[ωB97M-V//ωB97X-D3(BJ)] gaseous BF3(OH2), name: aquatrifluoroboron: H 1s component of the MO hosting the attached electron after dissociation of the anion = 98 %, spatial extent (rms radius) of the excess-electron orbital in the fragmented anion = 1.0 angstrom